{"formula": "ScF3(100) at its fivefold site", "case": "reaction Sc(TMEDA)* + 3 F* → Sc vacancy + ScF3(TMEDA)(g) (TMEDA = tetramethylethylenediamine) at a top Sc atom (originally bonded to 5 F), 1.62 nm² cell", "xc": "HSE06-D3(BJ)//r2SCAN+rVV10", "remark": "not checked against measurements; the vacancy's form may be peculiar to r2SCAN+rVV10", "energy change on desorption of the etch product [eV]": 5.63}
{"formula": "epsilon-AuSn2", "case": "r2SCAN structure, axes a < b < c", "xc": "hybrid DFT (HSE06)", "average carrier speed at the Fermi level [×10⁵ m/s]": 7.06}
{"formula": "the reaction SiHI3* → SiHI2* + I* on Si-terminated TaSi2(10-12)", "xc": "harmonic transition-state theory on RPBE//rev-vdW-DF2", "remark": "the reactant is unbound in this method, so this means little", "log10 k_f(200 °C) in s⁻¹": 9.7, "log10 k_f(300 °C) in s⁻¹": 10.1, "log10 k_f(400 °C) in s⁻¹": 10.5}
{"formula": "β-Si3N4(0001) with 6.0 OH and 6.0 NH per nm²", "case": "reaction O-[C4H12NSi]* + HfCl4 → O-HfCl3* + [C4H12NSi]Cl at a full inhibitor layer of bis(dimethylamino)dimethylsilane (bound by SiMe2(NMe2)2 + H* → SiC4H12N* + C2H7N; 2.0 per nm²), 1.50 nm² cell", "xc": "r2SCAN+rVV10", "remark": "the slab has a lower form", "q_B(reacting O, TS) from Bader charge analysis [e]": -1.56, "q_B(reacting Si, TS) from Bader charge analysis [e]": 2.96, "q_B(reacting Hf, TS) from Bader charge analysis [e]": 2.51, "q_B(reacting Cl, TS) from Bader charge analysis [e]": -0.73}
{"formula": "amorphous indium gallium oxide with an atomic In:Ga ratio of 1:2", "case": "In atom (neighbours O at 2.07, 2.10, 2.11, 2.20 and 2.30 Å; nearest metal Ga at 3.10 Å; 2.27 Å from the defect) at an O vacancy (charge +1; the missing O was bonded to 1 In and 2 Ga; nearest metals Ga at 1.8 Å, Ga at 2.0 Å, In at 2.3 Å, In at 3.3 Å and Ga at 3.5 Å)", "xc": "DFT (r2SCAN)", "remark": "not checked against measurements; a learned potential made the glass; it may ionize in a larger cell; this method's Ga and In couplings were 30 to 70% too small in two measured radicals; the isotropic part lacks core polarization; this form is never the stable one in HSE06", "¹¹⁵In hyperfine tensor average (A_xx + A_yy + A_zz)/3 [MHz]": 217, "principal hyperfine parameter A_ii of ¹¹⁵In (smallest in magnitude) [MHz]": 211, "¹¹⁵In HFCC (intermediate-magnitude principal component) [MHz]": 211, "¹¹⁵In A-tensor principal value (largest by absolute value) [MHz]": 229}
{"formula": "Ga dopant on the Zr site at the 180° (010) domain wall in orthorhombic Pca2_1 ZrO2", "case": "with the tetragonal pattern reversed and the polar layers in register, which is locally Pbca, charge -1, defect at (0, 0, 0) of the non-polar parent's cell, one defect per 54 Å² of wall, wall moving with oxygen crossing the cation plane", "xc": "LDA on r2SCAN+rVV10 geometries", "remark": "not checked against measurements", "DW migration barrier, defect-free, same wall area [eV]": 0.690}
{"formula": "Si(111), with one H on each top Si atom", "case": "ordered monolayer of the alkene C6H12 (Si-H* + R-CH=CH2 → Si-CH2CH2R*, R = butyl), 3.91 molecules per nm², 2 per cell", "xc": "rev-vdW-DF2", "remark": "not checked against measurements", "ΔE_rxn per molecule (vs uncoated surface + gas, negative if favourable) [eV]": -1.67, "energy change per unit area on reaction of the gas with the uncoated surface (negative if energy is released) [eV/nm²]": -6.5}
{"formula": "gas-phase reaction Al(CH3CH(CH2)CH3)2(Me-amd) → Al(CH3CH(CH2)CH3)(Me-amd)(CH2) + CH3CHCH3", "case": "Me-amd: N,N'-dimethylacetamidinate", "xc": "r2SCAN+rVV10//PBE0-D3(BJ)", "remark": "not checked against measurements", "ΔH_r(T = 298 K) [kJ/mol]": 304.6}
{"formula": "Zn(Me-amd)(C2H5) adsorbed on Ni(111)", "case": "Me-amd: N,N'-dimethylacetamidinate", "xc": "optB88-vdW//rev-vdW-DF2", "remark": "the same calculation in rev-vdW-DF2 missed its lab check on binding energies; some starts fell apart, so it may be short-lived", "harmonic Gibbs free energy of adsorption at 10 Pa and 200 °C [eV]": -0.96, "harmonic Gibbs free energy of adsorption at 10 Pa and 300 °C [eV]": -0.62, "harmonic Gibbs free energy of adsorption at 10 Pa and 400 °C [eV]": -0.29}
{"formula": "dissociative (e,2e) reaction of gas-phase TaCl2 leading to neutral TaCl and the Cl⁺ ion", "xc": "CCSD(T)//ωB97X-D3(BJ)", "remark": "not checked against measurements; includes a large, rough spin-orbit shift; a ground state's spin is unsure", "reaction threshold energy from thermochemistry at 0 K [eV]": 17.91}
{"formula": "aqueous conversion of [Bi(H3SiO4)(H2O)7]²⁺ (dodecahedral, singlet, ligand bound by 1 O, protonated at O ×3) to [Bi(H3SiO4)(H2O)6]²⁺ (pentagonal bipyramidal, singlet, ligand bound by 1 O, protonated at O ×3)", "case": "balanced by liquid water; ligand, in any protonation state: silicate", "xc": "PBE0-D3(BJ)/SMD//B3LYP-D4 with no outer waters", "remark": "not checked against measurements", "standard free energy change ΔG° at 25 °C [kJ/mol]": 3.1}
{"formula": "gas-phase oxidative addition Ru(acac)2(CO) + NH3 → RuH(acac)2(NH2)(CO)", "case": "acac: acetylacetonate", "xc": "ωB97M-V//ωB97X-D3(BJ)", "Eckart tunneling correction factor for the highest transition state at 100 °C": 2, "Eckart tunneling correction factor for the highest transition state at 200 °C": 1.5, "Eckart tunneling correction factor for the highest transition state at 300 °C": 1.3, "Eckart tunneling correction factor for the highest transition state at 400 °C": 1.2}